Calculated properties

Calculations on KZnAs (space group P63/mmc, no. 194) with r2SCAN yield an electronic part of the relative permittivity at the r²SCAN level of 8.27.
With anisotropic Eliashberg theory in r2SCAN, we obtain for Ti3Nb2C3N2 (space group P-3m1, no. 164) an anisotropic Migdal–Eliashberg critical temperature Tc (r²SCAN, SOC-corrected where applicable) of 11.4 K.
With r2SCAN+rVV10, we obtain for As4S3 (space group P21/m, no. 11) a G-modulus of 6 GPa and a Young's modulus of 16 GPa.
Calculations on a Sn5PoTe4(101) slab (space group I4/m, no. 87) with r2SCAN+rVV10 yield a γ_surf of 0.4 J/m^2.
With r2SCAN, we obtain for InTaS2 (space group P-6m2) a total magnetic moment per atom of 0.0 μ_B/atom.
Calculations on BaZnGa (space group P6/mmm) with r2SCAN yield a formation energy from the elements of -0.4 eV atom⁻¹.
With r2SCAN+rVV10, we obtain for NaPTeO5 (space group P-1) a G-modulus of 31 GPa and a Young's modulus of 76 GPa.
With HSE06, we obtain for HgZnBe2Te4 (space group Pmm2, no. 25) (carriers: both) a HSE06 conduction-band effective mass in the light-mass direction of 0.23 m_e, a me* (HSE06, heaviest direction) of 0.23 m_e, an assured HSE06 electron DOS effective mass of 0.17 m_e, a HSE06 conduction-band complexity factor of 1, an assured electron Fermi-surface complexity factor Nv*K* at the HSE06 level of 0.9 and a smallest HSE06 direct gap between the first and second conduction bands near the band edge of 0.37 eV.
Calculations on a Zr3TiN4(100) slab (space group I4/mmm, no. 139) with r2SCAN yield a γ_surf of 1.5 J/m^2.
Calculations on SrSn3 (space group R-3m, no. 166) with r2SCAN yield a formation energy from the elements of -0.4 eV atom⁻¹.
With r2SCAN+U, with HSE06's ε∞, we obtain for Ba4NiO5 (space group P4/nmm, no. 129) a max. Gamma-point phonon frequency (incl. LO/TO splitting) of 520 cm^-1 and a Reststrahlen band width (Re ε < 0) within 30–330 cm⁻¹ of 151 cm^-1.
Calculations on the (221) surface of LiNb6Ir (space group Pm-3) with r2SCAN yield a γ_surf of 2.4 J/m^2.
Calculations on Ga4GeSb2Se (space group I-42m, no. 121) with Boltzmann equation in r2SCAN+rVV10 yield a κL,max/κL,min at 300 K (r2SCAN, BTE) of 1.09, a r2SCAN BTE phonon thermal conductivity κph in the direction of poorest heat conduction at 300 K of 9.32 W/m·K, an average frequency-normalised phonon broadening at 300 K from r2SCAN including dispersion interactions of 0.9 % and an average lattice thermal conductivity at 300 K from the Boltzmann transport equation with r2SCAN of 9.91 W/m·K.
Calculations on Tl2PdAs2Se5 (space group P-1, no. 2) with r2SCAN+rVV10 yield a volume of 27 Å3/atom.
Calculations on KInSb4 (space group Fdd2, no. 43) with HSE06 yield a calculated lowest direct bandgap of 0.90 eV.
Calculations on HgP2 (space group Pna21, no. 33) (temperature: 600, bands: hse06, carriers: holes, doping: 19) with strained cells' stresses (r2SCAN) yield a P-wave modulus (AMSET input) of 107 GPa.